{"compound": "Na₃AlAs₂", "space_group": "Ibam, #72", "method": "r2SCAN + SOC", "σ/τ (undoped, 900 K) [×10¹⁸ per Ω m s]": 0.0011}
{"compound": "FeSb(PO₄)₂", "space_group": "P2₁/m, #11", "method": "HSE", "high-frequency dielectric constant ε∞": 3.65, "refractive index n": 1.91, "Δn": 0.191, "sub-bandgap reflectance": 0.098, "high-frequency polarizability α∞ [Å³ per formula unit]": 16.7}